Sn₄Ge₈SeS₃Te₈ (space group No. 156) was studied in RPBE, where its m_h* (harmonic average over directions) equals 0.148 m0.
Cd₆Te₃SSe₂ (space group No. 8) was studied in GGA-PBE, where its m_h* (harmonic average over directions) equals 0.157 m0, its G_VRH equals 13.96 GPa, its Hill Young's modulus E_H equals 37.50 GPa, its frequency of the highest optical mode at Γ in the computed cell equals 240.3 1/cm, its ΔH_mix relative to Cd₃S₂Se (Cm) and Cd₃Te₂Se (Cm) equals 7.100 meV atom⁻¹ and its polycrystalline Poisson's ratio ν (Hill average) equals 0.344.
Within AM05, Li18SbAs5 (space group P-62m) is found to have a m_h* (harmonic average over directions) of 0.465 m0 and a ΔH_mix relative to Li₃Sb (P63/mmc) and Li₃As (P63/mmc) of 6.563 meV atom⁻¹.
ordered Zn₀.₅Cd₀.₅Ga₂O₄ (space group No. 216) was studied in DFT-LDA (remark: doubtful), where its m_h* (harmonic average over directions) equals 2.041 m0.